Calculated properties

According to HSE06, RbCuPdSe5 (P21/m) has a calculated band gap of 1.77 eV. According to r2SCAN, trigonal PbPt₃Cs (P-3m1, No. 164) (nonmagnetic calculation) has a calculated band gap of 0.00 eV.